{"formula": "Ta2Nb3CN4", "sg": "Amm2", "xc": "PET-OMat-S (machine-learned potential)", "Hill shear modulus [GPa]": 201.4, "Young's modulus (Voigt–Reuss–Hill average) [GPa]": 497.9, "VRH Poisson's ratio": 0.236, "polycrystalline longitudinal sound velocity [km s⁻¹]": 7.437, "transverse wave speed cT in a polycrystalline solid [km s⁻¹]": 4.371, "Debye temperature derived from elastic moduli [K]": 645.4}
{"formula": "PtPd2NiSi4", "sg": "Pm", "case": "under 3 GPa", "xc": "DFT (PBEsol)", "density of states N(E) averaged over approximately EF ± 0.2 eV [states/eV per atom]": 0.258}